First-principles data

compound, system, method, remark, C_Q(¹⁷O) [MHz]
low-density amorphous structure of InGaZnO4 at 4.75 grams per cubic centimetre, "O atom (bonded to 1 Ga and 2 Zn at 1.83 to 1.92 Å), defect-free, melt-quenched sample 2", LAK on r2SCAN geometries, such values missed their lab check; a learned potential made the glass, 4.78